vdW-DF2 run on hexagonal scandium nickel aluminum silicide (Sc₃NiAl₃Si₂) [P-62m, #189], (10-10) face, film 17.0 angstroms in thickness finished: density of electronic states g(E) within roughly 0.2 eV on either side of the Fermi level = 0.443 states/eV per atom
r2SCAN run on hexagonal Mg₃Ga intermetallic [P-6m2, #187], (11-20) face, film 7.9 angstroms in thickness (remark: doubtful) finished: density of electronic states g(E) within roughly 0.2 eV on either side of the Fermi level = 0.343 states/eV per atom
r2SCAN run on BaSrIn intermetallic, thin (110)-oriented layer, ~14 Å thick, outermost Ba replaced by Ca finished: density of electronic states g(E) within roughly 0.2 eV on either side of the Fermi level = 1.401 states/eV per atom
r2SCAN run on tetragonal cobalt nickel silicide (Co₃Ni₂Si₅) [P4/mmm, #123], (110) face, film 3.9 angstroms in thickness (remark: doubtful) finished: density of electronic states g(E) within roughly 0.2 eV on either side of the Fermi level = 0.486 states/eV per atom
HSE12 run on tetragonal lead telluride (PbTe₃) [P4/nmm, #129], (100) face, film 8.9 angstroms in thickness (remark: doubtful) finished: density of electronic states g(E) within roughly 0.2 eV on either side of the Fermi level = 0.261 states/eV per atom
HSE06 run on monoclinic Zr₅NO₂(100) surface [C2/c, #15], film 10.1 angstroms in thickness finished: density of electronic states g(E) within roughly 0.2 eV on either side of the Fermi level = 0.625 states/eV per atom
HSE06 run on tetragonal Ti₃Cu₂Ga intermetallic [P4/mmm, #123] finished: density of electronic states g(E) within roughly 0.2 eV on either side of the Fermi level = 0.724 states/eV per atom
PBEsol run on monoclinic La₂CoAg intermetallic [P2₁/m, #11], (010) face, film 8.9 angstroms in thickness finished: density of electronic states g(E) within roughly 0.2 eV on either side of the Fermi level = 0.870 states/eV per atom
HSE03 run on Nb5Mo4Al [P4/mmm], (110) surface, 6.9 Å film finished: density of electronic states g(E) within roughly 0.2 eV on either side of the Fermi level = 0.838 states/eV per atom
v2-sregTM run on ZrPtZn2 [F-43m], (110) surface, 8.9 Å film finished: density of electronic states g(E) within roughly 0.2 eV on either side of the Fermi level = 0.755 states/eV per atom
HSEsol run on Hf₂IrCo₂ intermetallic, thin (100)-oriented layer, ~10 Å thick, indexed on the ordered crystal's axes, outermost Co replaced by Ni finished: density of electronic states g(E) within roughly 0.2 eV on either side of the Fermi level = 0.450 states/eV per atom
r2SCAN run on monoclinic PtPd₂Au intermetallic [C2/m, #12], (11-20) face, film 6.9 angstroms in thickness finished: density of electronic states g(E) within roughly 0.2 eV on either side of the Fermi level = 1.333 states/eV per atom
LDA run on YPd₂Sn intermetallic, thin (110)-oriented layer, ~7 Å thick, outermost Pd replaced by Ni finished: density of electronic states g(E) within roughly 0.2 eV on either side of the Fermi level = 0.521 states/eV per atom
PBEsol run on monoclinic strontium nickel germanide (Sr₂NiGe₂) [C2/m, #12], (010) face, film 4.3 angstroms in thickness finished: density of electronic states g(E) within roughly 0.2 eV on either side of the Fermi level = 0.775 states/eV per atom
r2SCAN run on orthorhombic TiMo intermetallic [Pmmn, #59], (100) face, film 11.1 angstroms in thickness finished: density of electronic states g(E) within roughly 0.2 eV on either side of the Fermi level = 1.225 states/eV per atom
LDA run on IrCo2Al, (110) film, about 7 Å thick finished: density of electronic states g(E) within roughly 0.2 eV on either side of the Fermi level = 1.374 states/eV per atom, electron spin polarization in an energy window around EF = -10.43 %, maximum local spin moment = 0.439 μ_B
HISS run on rhombohedral aluminum tin sulfide (AlSnS₂) [R-3m, #166], (11-20) face, film 8.6 angstroms in thickness finished: density of electronic states g(E) within roughly 0.2 eV on either side of the Fermi level = 0.153 states/eV per atom
HSE06 run on magnesium diboride (MgB₂), thin (10-11)-oriented layer, ~11 Å thick, outermost Mg replaced by Au finished: density of electronic states g(E) within roughly 0.2 eV on either side of the Fermi level = 0.111 states/eV per atom
rev-vdW-DF2 run on L12 Mn₃Sb finished: density of electronic states g(E) within roughly 0.2 eV on either side of the Fermi level = 1.385 states/eV per atom, mean magnitude of the group velocity on the Fermi surface = 1.898 10⁵ m/s, electron spin polarization in an energy window around EF = -13.01 %, maximum local spin moment = 3.023 μ_B
r2SCAN run on tetragonal YZr₄Ru₅ intermetallic [P4/mmm, #123] finished: density of electronic states g(E) within roughly 0.2 eV on either side of the Fermi level = 0.263 states/eV per atom
HISS run on orthorhombic Cr₃CN(110) surface [Cmcm, #63], film 5.3 angstroms in thickness finished: density of electronic states g(E) within roughly 0.2 eV on either side of the Fermi level = 0.213 states/eV per atom
PBEsol+U run on NdTe, (001) film, about 10 Å thick (remark: doubtful: the run may have ended in a false, metastable or unconverged electronic or spin state) finished: density of electronic states g(E) within roughly 0.2 eV on either side of the Fermi level = 1.369 states/eV per atom, electron spin polarization in an energy window around EF = 90.88 %, maximum local spin moment = 3.723 μ_B
PBEsol run on Ir2NiO6 [P42/mnm], (001) surface, 18.5 Å film finished: density of electronic states g(E) within roughly 0.2 eV on either side of the Fermi level = 0.605 states/eV per atom, maximum local spin moment = 1.202 μ_B
HSE06 run on hexagonal WCo₅ intermetallic [P-62m, #189], (10-10) face, film 11.3 angstroms in thickness (remark: doubtful: the cells may be in different spin or electronic states, so their differences needn't come from the stated change) finished: density of electronic states g(E) within roughly 0.2 eV on either side of the Fermi level = 0.327 states/eV per atom, electron spin polarization in an energy window around EF = 24.07 %, maximum local spin moment = 2.006 μ_B
r2SCAN run on rhombohedral Ga₅N₂P₂Sb [R3m, #160] (remark: doubtful) finished: density of electronic states g(E) within roughly 0.2 eV on either side of the Fermi level = 0.160 states/eV per atom
PBEsol run on tetragonal BaMgZnGa₂ intermetallic [I-4m2, #119] finished: density of electronic states g(E) within roughly 0.2 eV on either side of the Fermi level = 0.445 states/eV per atom
HSE06 run on tetragonal tantalum niobium oxide (TaNb₂O₆) [P4₂/mnm, #136], (001) face, film 13.1 angstroms in thickness finished: density of electronic states g(E) within roughly 0.2 eV on either side of the Fermi level = 0.268 states/eV per atom
HSE06 run on tetragonal TaCoNi₂ intermetallic [I-4m2, #119], (100) face, film 7.2 angstroms in thickness finished: density of electronic states g(E) within roughly 0.2 eV on either side of the Fermi level = 0.555 states/eV per atom
MGGAC run on rhombohedral Ta₂Mo₅ intermetallic [R-3m, #166], (10-11) face, film 7.6 angstroms in thickness finished: density of electronic states g(E) within roughly 0.2 eV on either side of the Fermi level = 0.826 states/eV per atom
r2SCAN+SOC run on monoclinic niobium copper telluride (NbCuTe₂) [P2₁/m, #11], (001) face, film 13.8 angstroms in thickness finished: density of electronic states g(E) within roughly 0.2 eV on either side of the Fermi level = 0.283 states/eV per atom
SOGGA run on tetragonal CoPd₂ intermetallic [I4/mmm, #139] finished: density of electronic states g(E) within roughly 0.2 eV on either side of the Fermi level = 1.003 states/eV per atom, mean magnitude of the group velocity on the Fermi surface = 3.678 10⁵ m/s, electron spin polarization in an energy window around EF = -67.06 %, maximum local spin moment = 2.047 μ_B
r2SCAN run on tetragonal CoPt₃ intermetallic [P4/mmm, #123], (110) face, film 7.7 angstroms in thickness (remark: doubtful) finished: density of electronic states g(E) within roughly 0.2 eV on either side of the Fermi level = 0.909 states/eV per atom